| Formula | Symmetry | Theory | Remark | net magnetic moment μ [μB per atom] |
|---|---|---|---|---|
| Ga7Rh2Co2Cr2 | R-3m, rhombohedral | r2SCAN | - | 0.00 |
| Sn3Fe2Sb | Fmm2, orthorhombic | r2SCAN | - | 0.79 |
| Ga3SbP2 | Imm2, orthorhombic | HSE06 | - | 0.00 |
| CdS | P63/mmc, hexagonal | r²SCAN+D4 | - | 0.00 |
| Co3YO6 | C2/m, monoclinic | r2SCAN | - | 0.00 |
| NbNa3O4 | P2/c, monoclinic | r²SCAN+rVV10 | - | 0.00 |
| NiCl2O6 | P21/c, monoclinic | r²SCAN+U | - | 0.22 |
| ZrBr2 | R-3m, rhombohedral | r²SCAN+rVV10 | - | 0.00 |
| AlNiMnMg | F-43m, cubic | r2SCAN | - | 1.00 |
| PdNi4Co4 | I4/mmm, tetragonal | r2SCAN | - | 1.18 |
| Th2NaSi6N11 | P4bm, tetragonal | r2SCAN | - | 0.00 |
| Ba2SiO4 | I-43d, cubic | r²SCAN0 | - | 0.00 |
| Al5Co4Fe4Si3 | P-43m, cubic | r2SCAN | - | 0.00 |
| IrRuSb5Te | C2/m, monoclinic | r2SCAN | - | 0.00 |
| BiSbTe2Se | R3m | r2SCAN | - | 0.00 |
| PbO2 | I4/m | r2SCAN | - | 0.00 |
| CoBO3 | R-3c | HSE06 | - | 0.00 |
| Y3CN | P3m1, trigonal | r2SCAN | the magnetic order is undecided | 0.06 |
| Ba2OSe | P3121, trigonal | r²SCAN+rVV10 | - | 0.00 |
| Sc5Si9 | Amm2, orthorhombic | PBEsol | - | 0.00 |
| ScMg2S3 | P-3m1, trigonal | r²SCAN+rVV10 | - | 0.00 |
| Al2GaC | P3m1, trigonal | PBEsol | - | 0.00 |
| Re3W3TlSe8 | R3, rhombohedral | HSE06 | - | 0.00 |
| VCrRbO3F3 | Cc, monoclinic | r²SCAN+U | - | 0.00 |
| BiMg4Ba2Sb3 | P-3m1, trigonal | r2SCAN | - | 0.00 |
| Sn2In5ZnO12 | I212121, orthorhombic | r2SCAN | - | 0.00 |
| Ti3Gd4O12 | P-1, triclinic | r2SCAN | the magnetic order is undecided | 0.00 |
| Pd3K2Te4 | P6222, hexagonal | HSE06 | - | 0.00 |
| In2ZnGeN4 | I-42m, tetragonal | r2SCAN | - | 0.00 |
| Ga3AgSb2Te2 | P-4m2, tetragonal | r²SCAN+rVV10 | - | 0.00 |
| Ir4Sn5In2Te6 | P1, triclinic | r2SCAN | - | 0.00 |
| Hg4As6O11 | C2/c, monoclinic | r²SCAN+rVV10 | - | 0.00 |